First-principles data

| formula | symmetry | method | real dielectric function ε_1(633 nm) | ε″(633 nm) |
|---|---|---|---|---|
| Al3Nb12Ti | Pmmm | r²SCAN | -5.4 | 28 |
| Pd4Sc3Sn | P4/mmm | r²SCAN | -4.0 | 9.5 |
| CuSn | Cmcm | r²SCAN | -19 | 22 |
| C15 Ir2Th | - | r²SCAN | 11 | 34 |